Calculated properties

## HZO in Pc, F-Ga pair (F_O–Ga_Hf), polar orthorhombic phase, Hf and Zr in alternate (001) planes, charge -1, spin 1/2, on the O site with 2 Hf and 1 Zr at a mean 2.11 Å, about C1 symmetry, nucleus: O with 2 Zr at 2.07 to 2.14 Å and 1 Hf at 2.10 Å, 2.77 Å from the atom with the most spin
DD-PBE0 on HSE06 geometries results
remark: this charge is never the stable one
a_iso(¹⁷O): -41.2 MHz
A_dip(¹⁷O) (A∥ = A_iso + 2A_dip): -3.72 MHz
¹⁷O quadrupolar coupling constant CQ: 1.20 MHz
Voronoi spin population of the atom: 0.050 electrons

## monoclinic zirconium dioxide, Te-on-O substitution (Te_O), charge -1, spin 1/2, on the O site with 3 Zr at a mean 2.09 Å, about C1 symmetry, nucleus: O with 4 Zr at 2.11 to 2.28 Å, 2.11 Å from the atom with the most spin
PBEsol on HSE06 geometries results
a_iso(¹⁷O): 2.55 MHz
A_dip(¹⁷O) (A∥ = A_iso + 2A_dip): -5.57 MHz
¹⁷O quadrupolar coupling constant CQ: -0.47 MHz
Voronoi spin population of the atom: 0.064 electrons

## magnesia, N-vacancy pair (N_O–V_Mg), charge +1, spin 1, about Cs symmetry, nucleus: O with 6 Mg at 2.07 to 2.15 Å, 3.95 Å from the atom with the most spin, mean of 2 alike
r2SCAN on HSE06 geometries results
remark: in a test radical the isotropic part was over 25% off the all-electron value
a_iso(¹⁷O): -0.75 MHz
A_dip(¹⁷O) (A∥ = A_iso + 2A_dip): -0.46 MHz

## α-quartz SiO2 in P3221, Ir on Si's site, charge -2, spin 1/2, about C1 symmetry, nucleus: O with 1 Si at 1.58 Å and 1 Ir at 1.98 Å, 1.98 Å from the atom with the most spin
r2SCAN on HSE06 geometries results
remark: in a test radical the isotropic part was over 25% off the all-electron value
a_iso(¹⁷O): -14.6 MHz
A_dip(¹⁷O) (A∥ = A_iso + 2A_dip): -17.0 MHz

## corundum (aluminum oxide), Hf-Si pair (Hf_Al–Si_Al), charge -1, spin 1/2, about C3 symmetry, nucleus: O with 4 Al at 1.83 to 1.99 Å, 4.14 Å from the atom with the most spin, mean of 3 alike
r2SCAN on HSE06 geometries results
remark: this charge is never the stable one; in a test radical the isotropic part was over 25% off the all-electron value
a_iso(¹⁷O): -6.30 MHz
A_dip(¹⁷O) (A∥ = A_iso + 2A_dip): -0.50 MHz

## anatase titania, Co-on-Ti substitution (Co_Ti), charge +2, spin 3/2, about C1 symmetry, nucleus: O with 1 Co at 1.76 Å and 2 Ti at 2.02 to 2.08 Å, 1.76 Å from the atom with the most spin
PBEsol on HSE06 geometries results
remark: a lower, rearranged state exists; another electronic state than HSE06's
a_iso(¹⁷O): -3.78 MHz
A_dip(¹⁷O) (A∥ = A_iso + 2A_dip): -12.3 MHz
¹⁷O quadrupolar coupling constant CQ: -4.02 MHz
Voronoi spin population of the atom: 0.215 electrons

## wurtzite ZnO in P63mc, Mo on Zn's site, charge +2, spin 1, about C3v symmetry, nucleus: O with 3 Zn at 2.03 Å and 1 Mo at 2.08 Å, 2.08 Å from the atom with the most spin
r2SCAN on HSE06 geometries results
remark: in a test radical the isotropic part was over 25% off the all-electron value
a_iso(¹⁷O): -5.40 MHz
A_dip(¹⁷O) (A∥ = A_iso + 2A_dip): 2.81 MHz

## rutile GeO2 in P42/mnm, Ga on Ge's site next to a vacancy of O, charge 0, spin 1/2, about Cs symmetry, nucleus: O with 2 Ge at 1.86 to 1.88 Å and 1 Ga at 1.89 Å, 1.86 Å from the atom with the most spin
DD-PBE0 on HSE06 geometries results
remark: this charge is never the stable one
a_iso(¹⁷O): -130 MHz
A_dip(¹⁷O) (A∥ = A_iso + 2A_dip): -11.6 MHz
¹⁷O quadrupolar coupling constant CQ: 8.12 MHz
Voronoi spin population of the atom: 0.083 electrons